DFT results

HSE06 on r2SCAN geometries (VASP) predicts that B on Ga's site at the intrinsic stacking fault on (111) in GaP (F-43m) (charge 0) (remark: not checked against measurements) has a segregation energy at the site closest to the fault plane (negative = bound) of 0.044 eV and a segregation energy at the lowest-energy site near the fault (negative = bound) of -0.008 eV.

r2SCAN gives Cl substituting for N at the unstable stacking fault for 1/2[1-10] slip on (110) in N1 Ti1 (Fm-3m) (remark: not checked against measurements) a segregation energy at the site closest to the fault plane (negative = bound) of -0.855 eV.

r2SCAN predicts that Cd substituting for W at the unstable stacking fault for 1/2[1-11] slip on (110) in W (Im-3m) (remark: not checked against measurements; the reference site may not be converged) has a segregation energy at the site closest to the fault plane (negative = bound) of -0.965 eV and a change in fault energy per 1% of sites, estimated for a dilute random solid solution of -44.1 mJ/m².

HSE06 on r2SCAN geometries gives Sb on N's site at the prismatic stacking fault on (11-20) in GaN (P63mc) (with a shift of 1/2[1-101], charge 0) (remark: not checked against measurements) a segregation energy at the site closest to the fault plane (negative = bound) of -0.965 eV.

RPBE on rescaled rev-vdW-DF2 geometries gives Si occupying a single Zr vacancy 1.1 Å below the ZrSi₂(021) surface with Si termination (axes c < a < b) (remark: the same calculation in rev-vdW-DF2 missed its lab check on pure metals; reference state: metastable, as a structure with a displaced host atom lies lower) an energy change on moving the impurity to this site from an equivalent site 4.6 Å below the surface of -1.22 eV.

HSE06 on r2SCAN geometries (VASP) predicts that interstitial Li atom at a coherent twin interface on the (111) plane of As1 Ga1 (F-43m) (rotation twin, q = +1) (remark: not checked against measurements; uncertain by about 0.005 eV from the potential step across the fault) has a minimum segregation energy over sites in the planar fault, for the side of the polar fault on which the defect has the lower energy, negative if bound to the fault of -0.007 eV.

PBEsol on r2SCAN geometries gives substitutional Fe on the Al site at the (10-10) IDB* in Al1 N1 (P6₃mc) (q = 0) (remark: not checked against measurements) a segregation energy at the site closest to the fault plane (negative = bound) of -0.030 eV.

rev-vdW-DF2 gives the Mg_Ti defect 2.2 Å below the Ti(0001) surface (remark: this method missed its lab check on pure metals; magnetic, but relaxed without spin; reference state: magnetic, but relaxed without spin) an energy change on moving the impurity to this site from an equivalent site 4.5 Å below the surface of 0.28 eV.

r2SCAN+rVV10 on rescaled rev-vdW-DF2 geometries gives one carbon atom incorporated in MnP-type RhSi at the rhodium lattice site 0.8 Å below the (011) surface terminated by silicon (c > a > b cell setting, C does not stay on the site when relaxed) (remark: the same calculation in rev-vdW-DF2 missed its lab check on pure metals; reference state: a whole plane shifted sideways, so it may depend on the slab's size) an energy change on moving the impurity to this site from an equivalent site 3.3 Å below the surface of 0.04 eV.

PBEsol on r2SCAN geometries predicts that Ni substituting for Mo at the unstable stacking fault for 1/2[1-11] slip on (110) in Mo (Im-3m) (remark: not checked against measurements) has a segregation energy at the site closest to the fault plane (negative = bound) of -0.777 eV.

PBEsol on r2SCAN geometries predicts that Nb on Cu's site at the intrinsic stacking fault on (111) in Cu (Fm-3m) (remark: not checked against measurements) has a segregation energy at the site closest to the fault plane (negative = bound) of 0.020 eV and a segregation energy at the lowest-energy site near the fault (negative = bound) of -0.022 eV.

r2SCAN predicts that Be_Ru at the (0001) I2 stacking fault in Ru (P6₃/mmc) (remark: not checked against measurements) has a segregation energy at the site closest to the fault plane (negative = bound) of -0.215 eV.

RPBE on rescaled rev-vdW-DF2 geometries predicts that I_Si in CoSi(100) (Co/Si-terminated, site depth 0.6 Å) (structural relaxation displaces iodine from the site) (remark: the same calculation in rev-vdW-DF2 missed its lab check on pure metals) has an energy change on moving the impurity to this site from an equivalent site 4.4 Å below the surface of -4.96 eV.

r2SCAN predicts that Al substituting for Rh at the unstable stacking fault for 1/6[11-2] slip on (111) in Rh (Fm-3m) (remark: not checked against measurements) has a segregation energy at the site closest to the fault plane (negative = bound) of -0.056 eV, a segregation energy at the lowest-energy site near the fault (negative = bound) of -0.074 eV and a change in fault energy per 1% of sites, estimated for a dilute random solid solution of -5.3 mJ/m².

PBEsol on rescaled r2SCAN geometries (VASP) predicts that Sc on Si's site at the double Shockley stacking fault (6,2) on (0001) in SiC (P63mc) (4H polytype, Zhdanov numbers counted towards the Si face, charge -1) (remark: not checked against measurements; uncertain by about 0.01 eV from the potential step across the fault) has an energy change on moving the guest from a bulk cubic site on its lower-energy side of the polar fault to the site nearest the fault plane (negative if bound) of 0.380 eV and an energy change on moving the guest from a bulk cubic site on its lower-energy side of the polar fault to the lowest-energy site near the fault (negative if bound) of 0.229 eV.

RPBE on r2SCAN geometries gives Ta_Hf at the (0001) I2 stacking fault in Hf (P6₃/mmc) (remark: not checked against measurements) a segregation energy at the site closest to the fault plane (negative = bound) of -0.155 eV.